DFT results

According to HSE03, the HgSb₄ (001) surface (space group P2₁/c) (9.5 Å thick film) has a calculated VBM–CBM gap of 0.00 eV.

According to DFT-PBE, a two-dimensional (2D) nanosheet of BiSSb₃SeTe₄ has a reciprocal of the direction-averaged inverse hole effective mass of 0.556 mₑ and a mixing enthalpy ΔH_mix with respect to BiSb₃Se₂Te₄ and BiSb₃S₂Te₄ in the same 2D structure of 1.247 meV/atom.

According to DFT-PBE, the (100) surface of Fe5Ni (space group Cmmm) (8.1 Å film) has an average nearest-neighbor distance of 2.437 Å, a height difference between the highest and lowest nuclei in the film of 6.027 Å and a smallest interatomic separation of 2.394 Å.

According to PET-OMat-S (machine-learned potential), AlGaIn₂P₃Sb (space group Pmm2) has an energy relative to the composition-weighted average of Ga₃AlP₃Sb and In₃AlP₃Sb in their Pmm2 forms of 4.137 meV/atom.

According to r2SCAN+rVV10, a neutral Te monovacancy (V_Te) (site 5 of 7) in Ge₂Sb₄SeTe₇ (space group P1) (28-atom supercell) has an average nearest-neighbor outward relaxation at the defect site of -0.167 Å and a maximum host-atom displacement of 0.382 Å.

At the DFT-PBEsol level, a two-dimensional (2D) nanosheet of PtSSe shows a unit-cell parameter a of 3.614 Å and a separation of the outermost nuclei along the surface normal of 2.525 Å.

According to r2SCAN+rVV10, a two-dimensional (2D) nanosheet of boron nitride (BN) (space group P6̄m2) (1L) has an energy of cleavage of 0.36 J/m².

According to DFT-r2SCAN, a neutral Si vacancy in Si2N2O (space group Cmc21) (30-atom cell) has a calculated largest energy gap near the Fermi level of 3.993 eV and a calculated HOMO-LUMO gap of 0.647 eV.